{"formula": "GePd3", "sg": "#71", "xc": "DFT (r2SCAN)", "reflectance (450 nm) [%]": 44, "reflectance (550 nm) [%]": 55, "reflectance (633 nm) [%]": 63, "reflectance (650 nm) [%]": 64}
{"formula": "Nb2MnPd", "sg": "P4/mmm", "xc": "DFT (r2SCAN)", "reflectance (450 nm) [%]": 58, "reflectance (550 nm) [%]": 60, "reflectance (633 nm) [%]": 63, "reflectance (650 nm) [%]": 64}
{"formula": "Al15Cu2La5Pt3", "sg": "#107", "xc": "DFT (r2SCAN)", "reflectance (450 nm) [%]": 53, "reflectance (550 nm) [%]": 56, "reflectance (633 nm) [%]": 58, "reflectance (650 nm) [%]": 59}
{"formula": "Au3Ta", "sg": "#59", "xc": "DFT (r2SCAN)", "reflectance (450 nm) [%]": 44, "reflectance (550 nm) [%]": 50, "reflectance (633 nm) [%]": 52, "reflectance (650 nm) [%]": 53}
{"formula": "S2SbY3", "sg": "#164", "xc": "DFT (r2SCAN)", "reflectance (450 nm) [%]": 22, "reflectance (550 nm) [%]": 33, "reflectance (633 nm) [%]": 45, "reflectance (650 nm) [%]": 46}
{"formula": "Ag4BaCa", "sg": "#191", "xc": "DFT (r2SCAN)", "reflectance (450 nm) [%]": 63, "reflectance (550 nm) [%]": 63, "reflectance (633 nm) [%]": 64, "reflectance (650 nm) [%]": 64}
{"formula": "Ag3AuPd2", "sg": "#65", "xc": "DFT (r2SCAN)", "reflectance (450 nm) [%]": 51, "reflectance (550 nm) [%]": 55, "reflectance (633 nm) [%]": 59, "reflectance (650 nm) [%]": 59}
{"formula": "AgInScZn", "sg": "#216", "xc": "DFT (r2SCAN)", "reflectance (450 nm) [%]": 52, "reflectance (550 nm) [%]": 55, "reflectance (633 nm) [%]": 64, "reflectance (650 nm) [%]": 66}
{"formula": "NbNiRh", "sg": "#38", "xc": "DFT (r2SCAN)", "reflectance (450 nm) [%]": 58, "reflectance (550 nm) [%]": 56, "reflectance (633 nm) [%]": 58, "reflectance (650 nm) [%]": 57}
{"formula": "antiperovskite Co3GaN", "xc": "DFT (r2SCAN)", "reflectance (450 nm) [%]": 40, "reflectance (550 nm) [%]": 45, "reflectance (633 nm) [%]": 51, "reflectance (650 nm) [%]": 51}
{"formula": "Rh2Ti", "sg": "#65", "xc": "DFT (r2SCAN)", "reflectance (450 nm) [%]": 62, "reflectance (550 nm) [%]": 62, "reflectance (633 nm) [%]": 62, "reflectance (650 nm) [%]": 62}
{"formula": "Br8KRuTl2", "sg": "#10", "xc": "r2SCAN+rVV10", "reflectance (450 nm) [%]": 14, "reflectance (550 nm) [%]": 15, "reflectance (633 nm) [%]": 14, "reflectance (650 nm) [%]": 14}
{"formula": "B2Ru5ScY2", "sg": "#127", "xc": "DFT (r2SCAN)", "reflectance (450 nm) [%]": 42, "reflectance (550 nm) [%]": 40, "reflectance (633 nm) [%]": 54, "reflectance (650 nm) [%]": 57}
{"formula": "Ag2BaMgZn2", "sg": "#164", "xc": "DFT (r2SCAN)", "reflectance (450 nm) [%]": 51, "reflectance (550 nm) [%]": 53, "reflectance (633 nm) [%]": 73, "reflectance (650 nm) [%]": 74}
{"formula": "Co7Fe9", "sg": "#221", "xc": "DFT (r2SCAN)", "reflectance (450 nm) [%]": 52, "reflectance (550 nm) [%]": 51, "reflectance (633 nm) [%]": 54, "reflectance (650 nm) [%]": 54}
{"formula": "Ag2La8Pt", "sg": "#12", "xc": "DFT (r2SCAN)", "reflectance (450 nm) [%]": 61, "reflectance (550 nm) [%]": 68, "reflectance (633 nm) [%]": 68, "reflectance (650 nm) [%]": 68}
{"formula": "Co4PdPt4", "sg": "#139", "xc": "DFT (r2SCAN)", "reflectance (450 nm) [%]": 67, "reflectance (550 nm) [%]": 71, "reflectance (633 nm) [%]": 73, "reflectance (650 nm) [%]": 73}
{"formula": "CaScTaIr2", "sg": "I-4m2", "xc": "DFT (r2SCAN)", "reflectance (450 nm) [%]": 41, "reflectance (550 nm) [%]": 45, "reflectance (633 nm) [%]": 44, "reflectance (650 nm) [%]": 45}
{"formula": "BiGa5Mg6", "sg": "#65", "xc": "DFT (r2SCAN)", "reflectance (450 nm) [%]": 68, "reflectance (550 nm) [%]": 73, "reflectance (633 nm) [%]": 76, "reflectance (650 nm) [%]": 76}
{"formula": "Mg2Pt4Si3", "sg": "Cmce", "xc": "DFT (r2SCAN)", "reflectance (450 nm) [%]": 44, "reflectance (550 nm) [%]": 53, "reflectance (633 nm) [%]": 61, "reflectance (650 nm) [%]": 61}
{"formula": "La4ZrN5", "sg": "I4", "xc": "DFT (r2SCAN)", "reflectance (450 nm) [%]": 25, "reflectance (550 nm) [%]": 23, "reflectance (633 nm) [%]": 21, "reflectance (650 nm) [%]": 20}
{"formula": "Ca4CuZn3", "sg": "#25", "xc": "DFT (r2SCAN)", "reflectance (450 nm) [%]": 62, "reflectance (550 nm) [%]": 69, "reflectance (633 nm) [%]": 73, "reflectance (650 nm) [%]": 75}
{"formula": "CoIn3La4", "sg": "#123", "xc": "DFT (r2SCAN)", "reflectance (450 nm) [%]": 56, "reflectance (550 nm) [%]": 60, "reflectance (633 nm) [%]": 58, "reflectance (650 nm) [%]": 57}
{"formula": "Ag3Ba2In4Zn", "sg": "#115", "xc": "DFT (r2SCAN)", "reflectance (450 nm) [%]": 49, "reflectance (550 nm) [%]": 67, "reflectance (633 nm) [%]": 68, "reflectance (650 nm) [%]": 68}
{"formula": "Ag2Ga3Zn", "sg": "#12", "xc": "DFT (r2SCAN)", "reflectance (450 nm) [%]": 81, "reflectance (550 nm) [%]": 82, "reflectance (633 nm) [%]": 82, "reflectance (650 nm) [%]": 82}
{"formula": "EuGeRu", "sg": "#129", "xc": "DFT (r2SCAN)", "reflectance (450 nm) [%]": 43, "reflectance (550 nm) [%]": 41, "reflectance (633 nm) [%]": 47, "reflectance (650 nm) [%]": 48}
{"formula": "CdLi2Sn", "sg": "#216", "xc": "DFT (r2SCAN)", "reflectance (450 nm) [%]": 60, "reflectance (550 nm) [%]": 52, "reflectance (633 nm) [%]": 51, "reflectance (650 nm) [%]": 52}
{"formula": "Pt2Rh3Ti4", "sg": "#12", "xc": "DFT (r2SCAN)", "reflectance (450 nm) [%]": 55, "reflectance (550 nm) [%]": 54, "reflectance (633 nm) [%]": 55, "reflectance (650 nm) [%]": 54}
{"formula": "AsSc", "sg": "#194", "xc": "DFT (r2SCAN)", "reflectance (450 nm) [%]": 40, "reflectance (550 nm) [%]": 40, "reflectance (633 nm) [%]": 39, "reflectance (650 nm) [%]": 39}
{"formula": "CuLa2PdSi2", "sg": "#187", "xc": "DFT (r2SCAN)", "reflectance (450 nm) [%]": 38, "reflectance (550 nm) [%]": 31, "reflectance (633 nm) [%]": 53, "reflectance (650 nm) [%]": 56}
{"formula": "AlFe5Ti4", "sg": "#123", "xc": "DFT (r2SCAN)", "reflectance (450 nm) [%]": 59, "reflectance (550 nm) [%]": 58, "reflectance (633 nm) [%]": 56, "reflectance (650 nm) [%]": 56}
{"formula": "Al8Pt3Sc3", "sg": "#12", "xc": "DFT (r2SCAN)", "reflectance (450 nm) [%]": 49, "reflectance (550 nm) [%]": 51, "reflectance (633 nm) [%]": 55, "reflectance (650 nm) [%]": 56}